First-principles data

formula, system, functional, remark, computed first moment of the Ge s gap-state energy referenced to the VBM [eV], "computed bottom of the Ge s in-gap level, above E_VBM [eV]", computed Ge s in-gap band maximum above the valence-band maximum [eV], filling of the Ge s level in the gap [%], Ge-projected weight of the Ge s-derived gap state [%]
"orthorhombic MgZnO₂ (Pmc2₁) doped with Ge at 3.12% of the Mg sites, i.e. 6.6×10²⁰ Ge per cm³", "ordered alloy, neutral dopants in a periodic supercell, undoped r2SCAN lattice parameters, without SOC", r2SCAN, not checked against measurements, 1.45, 1.37, 1.47, 100, 28